| Compound | System | Method | Remark | Result |
|---|---|---|---|---|
| gaseous WCp(CO) | name: carbonyl(cyclopentadienyl)tungsten | ωB97M-V//ωB97X-D3(BJ) | a ground state's spin is unsure | electronic energy of the doublet relative to the sextet 0.13 eV; electronic energy of the quartet relative to the sextet 0.29 eV |
| gaseous Mo(OAc)2⁻ | sextet, anion of: bis(acetato)molybdenum | ωB97M-V//ωB97X-D3(BJ) | the doublet is spin-contaminated, so the true gap may differ much; a ground state's spin is unsure | electronic energy of the doublet relative to the sextet 0.62 eV |
| gaseous Mo(PF3)2⁺ | sextet, cation of: bis(trifluorophosphine)molybdenum | PBE0-D3(BJ)//ωB97X-D3(BJ) | the doublet is spin-contaminated, so the true gap may differ much; a ground state's spin is unsure | electronic energy of the doublet relative to the sextet 0.70 eV |